Simulation summary

At the the Wannier-Mott model (on r²SCAN's masses and permittivity) level, β-gallium selenide shows a Wannier-Mott exciton binding energy of 0.028 eV and an effective Bohr radius of the Mott-Wannier exciton of 37.6 Å.

According to the Wannier-Mott model (on r²SCAN's masses and permittivity), BaSrO2 [P63/mmc] has a Wannier-Mott exciton binding energy of 0.392 eV and an effective Bohr radius of the Mott-Wannier exciton of 4.7 Å.

At the the Wannier-Mott model (on r²SCAN's masses and permittivity) level, ilmenite-type calcium stannate shows a Wannier-Mott exciton binding energy of 0.391 eV and an effective Bohr radius of the Mott-Wannier exciton of 5.2 Å.

At the the Wannier-Mott model (on r²SCAN's masses and permittivity) level, monoclinic aluminum tetraoxycarbide [Cc, monoclinic] shows a Wannier-Mott exciton binding energy of 0.414 eV and an effective Bohr radius of the Mott-Wannier exciton of 5.3 Å.